Computed values

TaMo3 (P4/nmm, no. 129), substitutional Ti impurity at the Ta site, site fraction 1/8; DFT-r2SCAN; substitution energy E_sub: -0.08 eV
Pt4Ni3Sn (I4/mmm, no. 139), (100) surface, thickness t = 3.9 Å; DFT-r2SCAN; mean density of states in a window of roughly ±0.2 eV centred on EF: 0.751 states/eV per atom; spin polarization P close to the Fermi level: -47.25 %; maximum local spin moment: 1.122 μB
WMoC (P-3m1, no. 164), (10-10) surface, thickness t = 5.3 Å; r²SCAN+SOC; work function: 3.83 eV
Ca4ZnSn2 (R-3m), As substituting for Sn, 1 in 8; DFT-PBEsol; maximum local spin moment: 0.032 μB
MnRu15Si8 (Cm); DFT-HSE06; mean density of states in a window of roughly ±0.4 eV centred on EF: 0.465 states/eV per atom; spin polarization P close to the Fermi level: 0.71 %; maximum local spin moment: 3.760 μB
Ag2InGaTe4 (I-42m); DFT-PBEsol; bulk modulus B: 47 GPa
Fe3Co7 (P-6m2, no. 187); PET-OMat-S (machine-learned potential); formation energy from the elements: 0.05 eV/atom
Rb3NaW2O8 (P-3m1, no. 164), substitutional Mo impurity at the W site, site fraction 1/6; DFT-r2SCAN; cell parameter a: 6.145 Å; c: 7.901 Å; doped-site bond distance d_avg, averaged over the 4 nearest neighbours: 1.770 Å; change in cell volume per atom: -0.138 %
Na3TaS4 (I-42m, no. 121), substitutional Nb impurity at the Ta site, site fraction 1/5; DD-RSH-CAM; calculated max. energy gap near EF: 5.061 eV; calculated energy separation between the highest filled and lowest empty states: 5.061 eV
VSn2 (I4/mcm), (100) surface, 10.0 Å film; BEEF-vdW; mean density of states in a window of roughly ±0.2 eV centred on EF: 1.132 states/eV per atom
TiTaMoAl (P4mm), (110) surface, 11.5 Å film; r²SCAN+SOC; mean density of states in a window of roughly ±0.2 eV centred on EF: 0.702 states/eV per atom
CoAuSn4 (P4/mmm, no. 123); DFT (LDA); mean density of states in a window of roughly ±0.4 eV centred on EF: 0.485 states/eV per atom